DFT results

formula & case & method & remark & result \\
\hline
In-Ga-Zn oxide (amorphous, 5:1:6 metal atomic ratio) & O atom (bonded to 2 In and 2 Zn; 2.70 Å from the defect) at interstitial H (charge -1; as H on metal; nearest metals Zn at 1.6 Å, Zn at 1.7 Å, In at 3.1 Å, In at 3.4 Å and Zn at 3.4 Å) & DFT (r2SCAN) & not checked against measurements; a learned potential made the glass; usually not the lowest form at this charge; includes a lasting rearrangement of the glass; without the cell's charged background, about 0.2 eV higher per unit of positive charge; with the core hole its sign may differ & initial-state O 1s binding-energy shift (relative to its element's mean in the defect-free film) -0.02 eV; initial-state O 1s binding-energy shift (relative to the same atom without the defect) -0.29 eV \\
isolated N adatom on Nb(110) & - & r2SCAN+rVV10 & not checked against measurements & adsorption energy from the free atom (negative if bound) -7.718 eV \\
bulk AlSb (F-43m) in which 3.12% of the aluminum sites are occupied by tin (impurity density 5.4×10²⁰ cm⁻³) & ordered neutral dopants, r2SCAN+rVV10 lattice parameters of the pristine host, spin-orbit coupling neglected & TASK on r2SCAN geometries & not checked against measurements & band velocity relative to the undoped band's (corrected for the array's band folding, conduction band, at the level that one electron per dopant would reach) 0.97; spectral weight kept by the unfolded band (conduction band, at the level that one electron per dopant would reach) 78 %; share of the band on Sn (conduction band, at the level that one electron per dopant would reach) 4.2 %; share of the band on the replaced atom before doping (conduction band, at the level that one electron per dopant would reach) 1.3 % \\
initially bare Cu(111), after adding 9.1 Cl per nm² & one impact of a neutral 35 eV Ar atom, incident along the normal, aimed at a point 0.1 Å from the middle of the widest gap between the top atoms, on a line that passes 0.09 Å from Cu 0.5 Å below the top and 1.39 Å from Cu 2.5 Å below the top, slab at 0 K & r2SCAN+rVV10 on r2SCAN geometries & not checked against measurements; the adsorbed layer starts crowded, so much of this may come from its strain's release; collision chains can meet their periodic images in this cell; one trajectory, not a mean & lasting energy change (of the relaxed slab and whatever left it, at rest, over the untouched slab and the free projectile) 2.00 eV \\
amorphous gallium zinc oxide with an atomic Ga:Zn ratio of 1:1 & O atom (bonded to 2 Ga and 2 Zn; 3.75 Å from the defect) at interstitial H (charge +1; as a hydroxyl; nearest metals Ga at 2.3 Å, Zn at 2.4 Å, Zn at 2.5 Å, Ga at 2.7 Å and Ga at 2.8 Å) & DFT (r2SCAN) & not checked against measurements; a learned potential made the glass; without the cell's charged background, about 0.2 eV higher per unit of positive charge; with the core hole its sign may differ & initial-state O 1s binding-energy shift (relative to its element's mean in the defect-free film) 0.47 eV; initial-state O 1s binding-energy shift (relative to the same atom without the defect) 0.13 eV \\
F2 precursor or reactant on an unpassivated monoclinic HfO2(001) surface & coverage 0.95 per nm², reacted: split into 2 × F (on Hf), 1 F-F bond opened & r2SCAN+rVV10 & the surface is metastable, as it has a lower form & shortest bond from adsorbate F to surface Hf 1.94 Å \\
RuCl2(CO)3* → RuCl(CO)3* + Cl* on Ru(0001) already carrying 7.9 × 10¹⁴ NH/cm² & slab area 1.02 × 10⁻¹⁴ cm² per cell & harmonic transition-state theory on r2SCAN+rVV10//rev-vdW-DF2 & the same calculation in rev-vdW-DF2 missed its lab check on clean surfaces' barriers; the barrier may be too high, as the path starts above the reactants' lowest state; the layer rearranges into a higher form than its reference, and a lower one may exist; may be too fast, as any rise to the separated fragments isn't counted & log10 of the reaction probability per collision from the gas (300 °C, if the layer doesn't block it) 0.0 \\
siloxane-terminated α-quartz SiO2(0001), bare & etch step (*O)SiF3 + H2O(g) → *OH + SiF3(OH)(g) (H2O breaking the last Si-O back bond; once the site has reacted with 3 HF), simulation box with 1.44 nm² in-plane area & r2SCAN+rVV10 & one edge is a state of the slab's back & highest occupied level of the slab (before the step, relative to vacuum) -8.59 eV; lowest unoccupied level of the slab (before the step, relative to vacuum) -2.35 eV; highest occupied level of the slab (after the step, with any gaseous product gone, relative to vacuum) -8.23 eV \\
In-Ga-Zn oxide (amorphous, 2:1:3 metal atomic ratio) & O atom (bonded to 1 In, 1 Ga and 2 Zn; 3.60 Å from the defect) at an O vacancy (charge +2; the missing O was bonded to 1 In, 1 Ga and 2 Zn; nearest metals Zn at 2.1 Å, Zn at 2.3 Å, In at 2.4 Å, Ga at 2.4 Å and Zn at 3.3 Å) & DFT (r2SCAN) & not checked against measurements; a learned potential made the glass; without the cell's charged background, about 0.2 eV higher per unit of positive charge; with the core hole its sign may differ & initial-state O 1s binding-energy shift (relative to its element's mean in the defect-free film) -0.03 eV; initial-state O 1s binding-energy shift (relative to the same atom without the defect) 0.16 eV \\
surface step Al(CH3)2Cl2* → Al(CH3)Cl2* + CH3* on Al-terminated ZrAl3(110) with the D0₂₃ structure & - & optB88-vdW//rev-vdW-DF2 & this method puts whole depositions too far uphill & reaction energy (each species adsorbed separately) -0.33 eV \\
Si0.5Ge0.5(100), with OH on each dimer's Si and H on its Ge, on alternate sides of the row & band of the torsion of OH bonded to Si (2 modes per cell) at the reacting site after the step O-H* + MoO2Cl2 → O-MoO2Cl* + HCl, 1.2 nm² cell & rev-vdW-DF2 & one random arrangement of the alloy; the product may have lower forms & harmonic wavenumber (intensity-weighted mean) 433 cm-1 \\
4H-silicon carbide & oxygen in an interstitial position neighboring a scandium dopant on a silicon site, 4H polytype, charge +1, spin 1, on the quasi-cubic site of Si, about C1 symmetry, nucleus: C with 3 Si at 1.85 to 1.88 Å and 1 Sc at 2.13 Å, 3.68 Å from the atom with the most spin & hybrid DFT (HSE06) & the ground state is unsure & isotropic ¹³C hyperfine coupling a 25.7 MHz; axial ¹³C hyperfine coupling b (A∥ = a + 2b) 23.7 MHz; net spin on the atom (in its Voronoi cell) 0.489 electrons; net s spin on the atom (in its PAW sphere) 0.016 electrons; net p spin on the atom (in its PAW sphere) 0.268 electrons \\
2H-aluminum nitride & zirconium dopant on an aluminum site neighboring an oxygen dopant on a nitrogen site, charge +1, spin 1/2, about Cs symmetry, nucleus: Zr with 4 N at 2.04 to 2.69 Å and 1 O at 2.20 Å, part of the defect and with the most spin & hybrid DFT (HSE06) & hardly checked against measurements for such a metal; much of the isotropic part may be the PAW potential's error; the isotropic part is numerically unsure by about 3 MHz; the orbital term is left out, and may be large; the isotropic part lacks core polarization & principal ⁹¹Zr hyperfine value (smallest in size) 69.5 MHz; principal ⁹¹Zr hyperfine value (middle in size) 91.1 MHz; principal ⁹¹Zr hyperfine value (largest in size) 144 MHz \\
gaseous Zr(OMe)4(PH3) & name: tetramethoxo(phosphine)zirconium & ωB97X-D3(BJ) & - & largest O-Zr-P angle 170 degrees \\
La- and H-doped o-Hf0.5Zr0.5O2 (Pca2₁), La on 3.12% of cation sites and H on 1.56% of anion sites & fully relaxed, single Zr16Hf15LaO63H SQS & hybrid DFT (HSE06) & not checked against measurements & mean optical permittivity 4.56 \\
reaction SiIOCH(CH2N(CH3)2)(CH3)* → dmap* + SiI* on Ni/Si-terminated NiSi(010) (axes b < a < c) & dmap: 1-dimethylamino-2-propoxide & optB88-vdW//rev-vdW-DF2 & the same calculation in rev-vdW-DF2 missed its lab check; the saddle has no imaginary mode on a rigid slab & activation barrier from the adsorbed reactant 0.11 eV \\